Calculated properties

r²SCAN-D4//PBE0-D3(BJ) gives the gas-phase reaction [Al(OMe)3]2 → 2 Al(OMe)3 (remark: not checked against measurements) an enthalpy change of dissociation at 298 K of 267.9 kJ mol⁻¹.
r²SCAN-D4//PBE0-D3(BJ) predicts that the gas-phase reaction [ZrI4]2 → 2 ZrI4 (remark: not checked against measurements) has an enthalpy change of dissociation at 298 K of 14.1 kJ mol⁻¹.
PBE0-D3(BJ) predicts that the gas-phase reaction [BH2(NEt2)]2 → 2 BH2(NEt2) (remark: not checked against measurements) has an enthalpy change of dissociation at 298 K of 92.4 kJ mol⁻¹ and a molar reaction entropy Δ_rS_m at 298 K and 1 bar of 229 J/(mol K).
r²SCAN-D4//PBE0-D3(BJ) gives the gas-phase reaction [IrCl(CO)2]2 → 2 IrCl(CO)2 (remark: not checked against measurements) an enthalpy change of dissociation at 298 K of 205.2 kJ mol⁻¹.
ωB97M(2)//PBE0-D3(BJ) predicts that the gas-phase reaction [Hf(NH2)4]2 → 2 Hf(NH2)4 (remark: not checked against measurements) has an enthalpy change of dissociation at 298 K of 176.0 kJ mol⁻¹.
r²SCAN+rVV10//PBE0-D3(BJ) predicts that the gas-phase reaction Ta2Cl10 → 2 TaCl5 (remark: not checked against measurements) has a ΔH_d at 298 K (dissociation) of 57.0 kJ mol⁻¹.
PBE0-D3(BJ) predicts that the gas-phase reaction [GaCl2Br]2 → 2 GaCl2Br has an enthalpy change of dissociation at 298 K of 93.9 kJ mol⁻¹ and a molar reaction entropy Δ_rS_m at 298 K and 1 bar of 182 J/(mol K).
ωB97M-V//PBE0-D3(BJ) predicts that the gas-phase reaction [AlCl2(SMe)]2 → 2 AlCl2(SMe) (remark: not checked against measurements) has an enthalpy change of dissociation at 298 K of 202.8 kJ mol⁻¹, a ΔG_r at 298 K and 1 bar of 142 kJ mol⁻¹, a ΔG_r at 500 K and 1 bar of 101 kJ mol⁻¹ and a ΔG_r at 700 K and 1 bar of 62 kJ mol⁻¹.
ωB97M(2)//PBE0-D3(BJ) gives the gas-phase reaction [FeCl3]2 → 2 FeCl3 (remark: a ground state's spin is unsure) an enthalpy change of dissociation at 298 K of 160.5 kJ mol⁻¹.
rev-vdW-DF2//PBE0-D3(BJ) predicts that the gas-phase reaction Ti2F8 → 2 TiF4 (remark: not checked against measurements) has a ΔH_d at 298 K (dissociation) of 15.9 kJ mol⁻¹.
CCSD(T)//PBE0-D3(BJ) predicts that the gas-phase reaction Rh2Cl6 → 2 RhCl3 (remark: not checked against measurements; a ground state's spin is unsure) has a ΔH_d at 298 K (dissociation) of 196.4 kJ mol⁻¹.
ωB97M-V//PBE0-D3(BJ) predicts that the gas-phase reaction [Re(CO)5]2 → 2 Re(CO)5 (remark: not checked against measurements; the dimer is a loose pair) has an enthalpy change of dissociation at 298 K of 246.3 kJ mol⁻¹, a ΔG_r at 298 K and 1 bar of 182 kJ mol⁻¹, a ΔG_r at 500 K and 1 bar of 135 kJ mol⁻¹ and a ΔG_r at 700 K and 1 bar of 89 kJ mol⁻¹.